Calculations on Cu2CeK2S4 (C2/m, no. 12) with PET-OMat-S (machine-learned potential) yield a formation energy of -1.20 eV per atom.
With HSE06, we obtain for the silver silicide Ag$_6$Si (R$\bar{3}$m) a formation energy of 0.13 eV per atom.
Calculations on InCdAsTe (R3m) with LDA yield a formation energy of -0.21 eV per atom.
With HSE06, we obtain for the rhenium germanide ReGe (P2$_1$3) (remark: doubtful: it includes the strain energy of another functional's geometry) a formation energy of 0.08 eV per atom.
With TPSS, we obtain for hexagonal perovskite barium nickelate a formation energy of -1.75 eV per atom.
Calculations on InB$_6$As$_7$ (R3) with PET-OMat-S (machine-learned potential) yield a formation energy of 0.11 eV per atom.
With vdW-DF-cx, we obtain for SrCuSb (P63/mmc) a formation energy of -0.71 eV per atom.
With RPA@r2SCAN, we obtain for BaPbCl4 (P4/mmm) a formation energy of -2.12 eV per atom.
With r2SCAN+SOC, we obtain for Ti2S (P63/mmc) a formation energy of -1.11 eV per atom.
Calculations on In$_3$Ga$_3$Al$_4$P$_6$Bi$_4$ (Cm) with r²SCAN yield a formation energy of -0.21 eV per atom.
Calculations on octafluoronaphthalene (C$_{10}$F$_8$) with r2SCAN+D3(BJ)-ATM yield a formation energy of -0.86 eV per atom.
Calculations on Au$_2$SiSe$_3$ (Cc) with HSE06 (remark: doubtful: it includes the strain energy of another functional's geometry) yield a formation energy of -0.21 eV per atom.
Calculations on the molybdenum zirconium tin selenide MoZrSnSe$_6$ (P312) with vdW-DF-cx (remark: doubtful: it includes the strain energy of another functional's geometry) yield a formation energy of -0.68 eV per atom.
With AM05, we obtain for InAl4BAs6 (P3m1) (remark: doubtful: it includes the strain energy of another functional's geometry) a formation energy of -0.16 eV per atom.
With PET-OMAD-S (machine-learned potential), we obtain for ordered Hg$_{0.6}$Zn$_{0.4}$Te (R$\bar{3}$m) a formation energy of -0.10 eV per atom.
Calculations on the lead beryllium sulfide Pb$_3$BeS$_4$ (P4/mmm) with PET-MAD-S 1.6 (machine-learned potential) yield a formation energy of -0.52 eV per atom.
Calculations on the lutetium iron carbide LuFeC$_2$ (P4/nmm) with r²SCAN (remark: doubtful) yield a formation energy of -0.31 eV per atom.
Calculations on CdAu$_2$SiSeTe$_3$ (P1) with HSE06 (remark: doubtful: it includes the strain energy of another functional's geometry) yield a formation energy of -0.16 eV per atom.
With BEEF-vdW, we obtain for WNb$_5$C$_3$N$_3$ (P3m1) (remark: doubtful: it includes the strain energy of another functional's geometry) a formation energy of -0.61 eV per atom.
Calculations on CoOBr (Pmmn) with rVV10 yield a formation energy of -0.89 eV per atom.
With PBEsol, we obtain for Pb$_4$MgS$_2$Se$_3$ (R3m) a formation energy of -0.50 eV per atom.
With r2SCAN+rVV10, we obtain for Pb$_4$Mg$_2$I$_{11}$Br (Pm) a formation energy of -1.17 eV per atom.
With PET-OMat-S (machine-learned potential), we obtain for Hf3Zr3PtSb2 (P-62m) a formation energy of -0.68 eV per atom.
With r2SCAN+D3(BJ), we obtain for PdNb2Se6 (C2/m) a formation energy of -0.70 eV per atom.
With PET-MAD-S 1.6 (machine-learned potential), we obtain for SrTeF$_6$ (C2/m) a formation energy of -2.90 eV per atom.
With HSE06, we obtain for the magnesium scandium nitride Mg$_2$ScN (R$\bar{3}$m) a formation energy of -0.30 eV per atom.
Calculations on the rubidium lead fluoride RbPb$_2$F$_5$ (I4/mmm) with LDA (remark: doubtful: it includes the strain energy of another functional's geometry) yield a formation energy of -2.56 eV per atom.
Calculations on GaSiO$_3$ (P$\bar{3}$1m) with LDA (remark: doubtful: it includes the strain energy of another functional's geometry) yield a formation energy of -2.57 eV per atom.
With r²SCAN, we obtain for intermetallic Mo$_3$Rh$_4$Ir (Cmm2) a formation energy of -0.14 eV per atom.
Calculations on VNi7 (P-6m2) with AM05 (remark: doubtful: it includes the strain energy of another functional's geometry) yield a formation energy of -0.11 eV per atom.
Calculations on C$_{16}$H$_{22}$Br$_6$F$_2$N$_2$Pb (P$\bar{1}$) with BEEF-vdW yield a formation energy of -0.31 eV per atom.
Calculations on Rb2NaHoF6 (I4/m) with SevenNet-l3i5 (machine-learned potential) yield a formation energy of -3.39 eV per atom.